thermal ALD growth of tungsten on the W(110) surface from sequential pulses of W((CH3)3CN)2(N(CH3)2)2 and then SiH4, doses: 10 Pa for 2 s then 100 Pa for 10 s, with 5 s purges; a mean-field microkinetic model on rev-vdW-DF2 (worse than guessing on published processes) (remark: this model missed its lab check; the model has no sink for the precursor's carbon, so any that stays limits growth; no growth of W, with solid Si favoured; that may be false, as this functional puts deposition too far uphill); net W growth per cycle at 400 °C 0.00 atoms/nm²